Formula  Space group  Method  Remark  Magnetization M [Bohr magnetons per atom]
intermetallic SrCaAg  C2/m  r2SCAN  -  0.00
calcium gallium oxide (CaGa10O16)  R3m  r2SCAN  -  0.00
tetragonal PbVO3  -  r²SCAN+U  -  0.00
TiRh2Be  Fm-3m  r2SCAN  -  0.00
calcium magnesium cadmium telluride (CaMg12Cd3Te16)  I-43m  HSEsol  -  0.00
ruthenium silicide (Ru5Si3)  Pbam  r2SCAN  -  0.00
gallium osmium oxide (GaOsO4)  I4_1md  r2SCAN  -  0.00
intermetallic ScPd4Cd3  I4/mmm  r2SCAN  -  0.00
chromium cobalt germanide (CrCoGe)  P6_3/mmc  r2SCAN  -  0.00
Cd4MnTeSe4  I-4  r²SCAN+rVV10  the magnetic order is undecided  0.50
Y2O2(TeO3)  P2_1/c  r2SCAN  -  0.00
barium manganese hafnium oxide (Ba15MnHf16O48)  I4mm  PBEsol  the magnetic order is undecided  0.06
LaRu2GeN  Cmcm  r2SCAN  -  0.00
intermetallic Ba2Sr6Ag  Fm-3m  r²SCAN+rVV10  -  0.04
intermetallic Sc3Ni4Al  R-3m  r2SCAN  -  0.00
Li2PO2N  Cmc21  HSE06+D3  -  0.00